First-principles data

Sr2NCl (strontium nitride chloride) (space group No. 166), -1.5% biaxial strain in the (0001) plane | PBE | E_strain 3.950 meV/atom | mean in-plane normal stress in the tension-positive convention -1.705 GPa
ordered W0.75Mo0.25O3 (space group No. 75), -3% biaxial strain in the (001) plane, other dimensions held | PBE | frequency of the lowest Γ-point optical mode (negative values denote imaginary frequencies) -134.4 1/cm
CdGeNP (space group No. 156) | PET-OMat-S (machine-learned potential) | C44 26.44 GPa | Poisson's ratio (Hill) 0.292 | polycrystalline longitudinal sound velocity 4.922 km s⁻¹ | vt (polycrystal) 2.666 km s⁻¹ | θD^el 333.3 K
tetragonal sodium tantalum oxide (space group No. 127) | MACE-MPA-0+D3(BJ) (machine-learned potential) (remark: without LO-TO splitting) | highest optical phonon frequency at Γ 914 1/cm
CoNi3Si4 (space group Pm), +1% uniaxial strain along [010] | PBE | average volume per atom 12.1 Å3/atom
ordered W0.25Mo0.75Te2 (space group No. 25), +1% uniaxial strain along [001] | rev-vdW-DF2 | unit-cell parameter a 3.527 angstrom | unit cell dimension b 14.04 angstrom | lattice parameter c 6.185 angstrom | volumetric mass density 8.090 g/cm3 | mean nearest-neighbour distance 2.733 angstrom | shortest Te nearest-neighbour distance 2.731 angstrom
ordered Sn0.25Si0.75 (space group No. 115), on the lattice of Si3Ge | PBEsol (remark: without LO-TO splitting) | highest optical phonon frequency at Γ 532 1/cm
Fe8Co7Ni (space group P4/mmm), +0.5% biaxial strain in the (001) plane | PBE | out-of-plane strain normal to (001) -0.609 %
Bi2Te2S (space group No. 166), -0.8% biaxial strain in the (0001) plane | PBE+D3(BJ) | E_strain 1.023 meV/atom | mean in-plane normal stress in the tension-positive convention -0.621 GPa
IrPtSi2 (space group P21/m), +1.5% biaxial strain in the (001) plane, other dimensions held | PBE | calculated energy band gap 0.00 eV
Sb2Te3, sheet, -1.6% uniaxial strain along a shortest lattice vector | PBEsol | E_strain 1.697 meV/atom | uniaxial stress (tension positive) -0.987 N/m
rutile titania, -3% biaxial strain in the (001) plane | HSEsol | calculated smallest direct gap 3.347 eV [measured: unstrained TiO2 (rutile, P42/mnm): smallest direct gap = 3.2 eV]